With HISS, we obtain for an O vacancy with added H near the interface of amorphous SiO2 on amorphous InGaZnO4 (model 2) (2.3 Å into the amorphous InGaZnO4 from interface 1) (remark: one site in one model; not checked against measurements) an E$_{b}$(H) at constant q = +1 (vs. free H atom, E$_{b}$ > 0 means bound) of 3.39 eV.

With HISS, we obtain for a Si dangling bond (backed by three Si, a centre of the Pb family) with added H near the interface of SiO$_{2}$ on (110) silicon (0.9 angstroms inside the silicon from interface 2) (remark: one site in one model; a lower structure may be missing; the same calculation in HSE06 missed its lab check) an E$_{b}$(H) at constant q = 0 (vs. free H atom, E$_{b}$ > 0 means bound) of 3.37 eV, a H binding energy with respect to the isolated atom, Fermi energy at the valence-band edge of Si (positive if binding is favourable) of 3.13 eV, an energy required to remove H as a free atom with E$_{F}$ at the center of the Si bandgap of 3.37 eV and a H detachment energy to a free atom (electron chemical potential at the Si conduction band bottom, positive if bound) of 3.37 eV.